First-principles data

CoCl2(10-14) with one added CoCl2 unit, reaction Co(CH3CN)2* + 2 Cl* → CoCl2(CH3CN)2(g) at the added Co atom (originally bonded to 4 Cl), 1.49 nm² cell by r²SCAN+rVV10 (remark: not checked against measurements) -> desorption energy (E_des) of the etch product 1.85 eV
SnF4 (001), reaction Sn(PEt3)2* + 4 F* → Sn vacancy + SnF4(PEt3)2(g) at a top Sn atom (originally bonded to 6 F), 1.65 nm^2 surface supercell by rev-vdW-DF2//r²SCAN+rVV10 (remark: not checked against measurements; a state may be metastable) -> desorption energy (E_des) of the etch product 3.12 eV
fluorinated rutile SnO2(110) (9.3 F/nm²), reaction Sn(OCH3)4* → Sn vacancy + Sn(OCH3)4(g) at a top Sn atom (originally bonded to 5 O and 1 F), 1.29 nm^2 surface supercell by r²SCAN+rVV10 (remark: not checked against measurements; a state may be metastable; sensitive to the slab's thickness) -> desorption energy (E_des) of the etch product 3.78 eV
InF3 (01-12), reaction In(PEt3)2* + 3 F* → In vacancy + InF3(PEt3)2(g) at a top In atom (originally bonded to 6 F), 1.17 nm^2 surface supercell by r²SCAN+rVV10 (remark: not checked against measurements; a state may be metastable; crowded by its periodic images) -> desorption energy (E_des) of the etch product 3.85 eV